We ran PBEsol on Mg2CrN3 (C2/c) and found that its frequency of the lowest Γ-point optical mode (negative values denote imaginary frequencies) is -130.1 cm⁻¹.
When FeNb2O6 (P42/mnm) is calculated with PBEsol, the frequency of the lowest Γ-point optical mode (negative values denote imaginary frequencies) is -164.0 cm⁻¹.
We ran PBEsol on CaRh2Sn7 (I4/mmm) and found that its frequency of the lowest Γ-point optical mode (negative values denote imaginary frequencies) is 43.54 cm⁻¹.
When TiFePt2 (I4/mmm) is calculated with PBEsol, the frequency of the lowest Γ-point optical mode (negative values denote imaginary frequencies) is 106.3 cm⁻¹.
When Ag2PbSiO4 (P-6m2) is calculated with PET-OMat-S (machine-learned potential), the frequency of the lowest Γ-point optical mode (negative values denote imaginary frequencies) is -303.8 cm⁻¹.
We ran PET-MAD-S 1.6 (machine-learned potential) on silver bismuth telluride (R3m) and found that its frequency of the lowest Γ-point optical mode (negative values denote imaginary frequencies) is 11.29 cm⁻¹.
When C34H20F4O2 (P-1) (at 4.5 GPa) is calculated with r2SCAN+D3(BJ), the frequency of the lowest Γ-point optical mode (negative values denote imaginary frequencies) is 72.26 cm⁻¹.
We ran MACE-MPA-0 (machine-learned potential) on Ti3VPt2Si3 (P3m1) and found that its frequency of the lowest Γ-point optical mode (negative values denote imaginary frequencies) is 35.91 cm⁻¹.
We ran LDA on MnPd2PtNi4 (P4/mmm) and found that its frequency of the lowest Γ-point optical mode (negative values denote imaginary frequencies) is 112.4 cm⁻¹.
When ordered Hf0.5Zr0.5Zn6In (I4/mmm) is calculated with MACE-MPA-0 (machine-learned potential), the frequency of the lowest Γ-point optical mode (negative values denote imaginary frequencies) is 10.90 cm⁻¹.
We ran LDA on Li3BrI2 (Imm2) and found that its frequency of the lowest Γ-point optical mode (negative values denote imaginary frequencies) is 35.22 cm⁻¹.
When Pd3B2 (Imma) is calculated with MACE-MPA-0 (machine-learned potential), the frequency of the lowest Γ-point optical mode (negative values denote imaginary frequencies) is 40.54 cm⁻¹.
When KScC2O6 (R-3) is calculated with MACE-MPA-0+D3(BJ) (machine-learned potential), the frequency of the lowest Γ-point optical mode (negative values denote imaginary frequencies) is 98.51 cm⁻¹.
When AgAuGeO2 (C2/c) is calculated with SevenNet-0 (machine-learned potential) (remark: doubtful: it relaxed to a cell whose proportions differ from the given one's by over 8%), the frequency of the lowest Γ-point optical mode (negative values denote imaginary frequencies) is -26.40 cm⁻¹.
We ran SevenNet-l3i5 (machine-learned potential) on RbKHgSb (P-6m2) and found that its frequency of the lowest Γ-point optical mode (negative values denote imaginary frequencies) is 24.02 cm⁻¹.
When ZrB12 (Fm-3m) is calculated with r2SCAN, the frequency of the lowest Γ-point optical mode (negative values denote imaginary frequencies) is 195.7 cm⁻¹.
When Ba2Pt2Au2BiAsP2 (P4mm) is calculated with MACE-MPA-0 (machine-learned potential), the frequency of the lowest Γ-point optical mode (negative values denote imaginary frequencies) is 26.91 cm⁻¹.
We ran HSE06 on ordered Mg0.25Cd0.25Zn0.5Se0.5S0.5 (Cm) and found that its frequency of the lowest Γ-point optical mode (negative values denote imaginary frequencies) is 44.34 cm⁻¹.
When Ba3Sc2Bi4 (C2/m) is calculated with PET-MAD-S 1.6+D3(BJ) (machine-learned potential), the frequency of the lowest Γ-point optical mode (negative values denote imaginary frequencies) is 46.05 cm⁻¹.
We ran SevenNet-0 (machine-learned potential) on Pt6Te5S (R32) and found that its frequency of the lowest Γ-point optical mode (negative values denote imaginary frequencies) is -146.7 cm⁻¹.
When Ag7In (Pmmm) is calculated with PET-OMAD-S (machine-learned potential), the frequency of the lowest Γ-point optical mode (negative values denote imaginary frequencies) is 70.15 cm⁻¹.
When TiPt2Al5 (I4/mmm) is calculated with HSE12, the frequency of the lowest Γ-point optical mode (negative values denote imaginary frequencies) is 85.21 cm⁻¹.
We ran SOGGA on ScIn2YN4 (Pmm2) and found that its frequency of the lowest Γ-point optical mode (negative values denote imaginary frequencies) is 86.64 cm⁻¹, its mean clamped-ion dielectric constant is 7.131 and its directionally averaged long-wavelength refractive index is 2.670.
We ran SevenNet-l3i5 (machine-learned potential) on Cr2BiTe6 (P-31m) (remark: doubtful: it relaxed to a cell whose proportions differ from the given one's by over 8%) and found that its frequency of the lowest Γ-point optical mode (negative values denote imaginary frequencies) is 18.44 cm⁻¹.
When CsLuZnF6 (P312) is calculated with optB88-vdW, the frequency of the lowest Γ-point optical mode (negative values denote imaginary frequencies) is 62.49 cm⁻¹.
We ran r2SCAN on Cu2SnS2Se (Cmc2_1) and found that its frequency of the lowest Γ-point optical mode (negative values denote imaginary frequencies) is 51.85 cm⁻¹.
When Sr3CoPtO6 (R-3c) is calculated with PET-OMat-S (machine-learned potential), the frequency of the lowest Γ-point optical mode (negative values denote imaginary frequencies) is 107.1 cm⁻¹.
When ordered Mg0.25Hg0.75S0.5Se0.5 (R3m) is calculated with MACE-MPA-0 (machine-learned potential), the frequency of the lowest Γ-point optical mode (negative values denote imaginary frequencies) is 21.16 cm⁻¹.
We ran PBEsol on RbSbTe2 (R3m) and found that its frequency of the lowest Γ-point optical mode (negative values denote imaginary frequencies) is 56.86 cm⁻¹.
We ran PET-OMat-S (machine-learned potential) on Hf2Mo3N4 (P-3m1) and found that its frequency of the lowest Γ-point optical mode (negative values denote imaginary frequencies) is -37.96 cm⁻¹.
We ran PBEsol on Al3Ga2N5 (I-4m2) and found that its frequency of the lowest Γ-point optical mode (negative values denote imaginary frequencies) is 154.1 cm⁻¹.
When Mo6Al7 (R-3m) is calculated with PBEsol, the frequency of the lowest Γ-point optical mode (negative values denote imaginary frequencies) is 109.1 cm⁻¹.